When Ag1 Cd1 Cu1 (Imma, No. 74) (biaxially strained by +2% in the (010) plane, cell otherwise fixed) is calculated with PBEsol, the mean distance to the nearest neighbour is 2.705 Å, the shortest distance from Cd to its first shell of neighbours is 2.969 Å and the longest distance from Cd to its first shell of neighbours is 3.256 Å.
We ran PBEsol on Na1 Sb1 (P4/mmm, No. 123) (using the NaBi cell parameters) and found that its mean distance to the nearest neighbour is 3.399 Å and its mean distance from the Sb site to its 12 nearest neighbours is 3.400 Å.
When Cu1 O2 Sn1 (P4mm, No. 99) (uniaxially strained by -3% along [100], zero transverse strain) is calculated with PBE+D3(BJ), the mean distance to the nearest neighbour is 2.008 Å, the shortest distance from O to its first shell of neighbours is 1.916 Å and the longest distance from O to its first shell of neighbours is 1.962 Å.
We ran PBE on Ga4AlAsPSb3 (Cm) (+3% uniaxial strain along [001], other dimensions held) and found that its mean distance to the nearest neighbour is 2.554 Å, its shortest distance from As to its first shell of neighbours is 2.536 Å and its longest distance from As to its first shell of neighbours is 2.578 Å.